Computed values

HISS run on cubic MnFeNiGa(1 1 0) [F4̄3m], thickness t = 4.0 Å finished: density of states within about 0.2 eV of the Fermi level = 0.227 states/eV per atom, spin polarisation near the Fermi level = 65.30 %, largest spin moment on one atom = 4.365 μB
r2SCAN meta-GGA run on trigonal Pt₇Ag₂ [P3̄1m] finished: lattice constant a = 4.819 Å, lattice constant c = 6.977 Å, density = 18.71 g/cm³, mean distance to the nearest neighbour = 2.762 Å, shortest distance between two atoms = 2.753 Å
HSE06+D3(BJ) run on monoclinic Hg₇BiO₈ [Cm], pair in the close arrangement finished: calculated widest gap near the Fermi level = 1.031 eV, calculated gap between filled and empty levels = 1.031 eV
r2SCAN+rVV10 run on tetragonal TaPd₆Te [P4/mmm], copper atom occupying a palladium lattice site (next to 8 Pd and 4 Ta), substitution level 1/24 (remark: doubtful: it includes the strain energy of another functional's geometry) finished: substitution energy = 0.41 eV